First-principles data

amorphous In-Ga oxide (In:Ga = 2:1), In atom (with a share of the trapped electrons; neighbours O at 2.07, 2.19, 2.39, 2.43 and 2.49 Å; nearest metal Ga at 2.71 Å; 2.65 Å from the defect) at interstitial H (charge -1; as a hydroxyl; nearest metals Ga at 2.3 Å, Ga at 2.4 Å, In at 2.6 Å, In at 2.8 Å and Ga at 3.0 Å) | HSE06 ΔSCF on r2SCAN geometries (remark: not checked against measurements; a learned potential made the glass; it may ionize in a larger cell; metals trap two of the electrons, and in HSE06 such forms are almost never as stable as charge +1; includes a lasting rearrangement of the glass; without the cell's charged background, about 0.2 eV higher per unit of positive charge) | XPS chemical shift ΔEb of the In 3d level relative to its mean in the defect-free film -0.66 eV
adlayer of CN on Al/Cu-terminated θ-CuAl2(101), A = 1.41 nm² | optB88-vdW//rev-vdW-DF2 (remark: not checked against measurements; the surface itself rearranges; lies above a mixture of thinner and denser layers in rev-vdW-DF2) | E_f/adsorbate (mean) at 2.8 per nm², gas references CH4, NH3 and H2 2.24 eV
wurtzite zinc monoxide, cerium on the zinc site (Ce_{Zn}), charge state +2, free-carrier scattering neglected, defect concentration 1 × 10²⁰ cm⁻³ | PBEsol (partly with r2SCAN force constants) + T-matrix and Boltzmann transport (remark: the same calculation in r2SCAN missed its lab check on dopants that give free carriers; the defect's scattering is probably a little low) | in-plane (⊥ c) lattice thermal conductivity at room temperature 21.5 W/m·K | κL ∥ c at room temperature 22.5 W/m·K
anatase TiO2:Sb (I41/amd) with Sb_Ti on 6.25% of Ti sites, 1.8×10²¹ cm⁻³, periodic charge-neutral doping, pristine r2SCAN lattice constants, SOC not included | r2SCAN (remark: not checked against measurements) | Fermi level relative to the conduction band minimum in the rigid-band model of the undoped host with the same number of electrons 0.449 eV | DOS(EF) of the pristine host under equivalent rigid-band electron doping 8.6e+21 per eV per cm³